{"compound": "second intermediate in the aqueous cleavage of the Si-N bond of Si(NH2)3-NHSi(CH3)3 (a cluster model of SiCN) by water", "system": "3 further explicit waters, in pure water, associative path; at this point: adduct", "method": "B3LYP-D4/C-PCM", "Si-N bond distance (bond to the leaving group) [Å]": 1.984, "d(Si–O) of the new bond [Å]": 1.648, "bond angle between the newly attached and departing groups [degrees]": 94}
{"compound": "intermediate in the aqueous cleavage of the Si-N bond of Si(OH)3-NHSiH3 (a cluster model of silicon nitride) by H2F3⁻", "system": "3 further explicit waters, etchant at 1 mol/L, associative path; at this point: adduct", "method": "B3LYP-D4/C-PCM", "Si-N bond distance (bond to the leaving group) [Å]": 1.977, "d(Si–F) of the new bond [Å]": 1.713, "bond angle between the newly attached and departing groups [degrees]": 177}